[DD-RSH-CAM+SOC] monoclinic Zn6SSeTe4 (Cm): calculated band gap = 2.13 eV
[HSE06] rhombohedral Ag3IrSr4 (R-3m): calculated band gap = 0.00 eV
[r2SCAN+rVV10] hexagonal SnHf3 (P63/mmc): calculated band gap = 0.00 eV
[PBEsol] orthorhombic MoW3Nb (Fmm2): calculated band gap = 0.00 eV